Calculated properties

Formula; Symmetry; Case; Theory; Remark; Result
Hf2N2Se; Immm; (100) surface, 12.4 Å film; HISS; doubtful: it includes the strain energy of another functional's geometry; surface energy γ 1.86 J/m²
copper monoxide (CuO); P4_2/mmc; germanium-on-oxygen substitution, 25% Ge substitution; WC; -; near-Fermi-level density of states (DOS, window half-width ≈ 0.4 eV) 0.143 states/eV per atom